Simulation summary

Compound  Symmetry  Functional  Remark  ΔE_mix vs. R-3m RaSrS2 and R-3m RaSrO2 [meV atom⁻¹]
Sr3Ra3S2O4  P-1, No. 2  HSE  doubtful: it includes the strain energy of another functional's geometry  102.1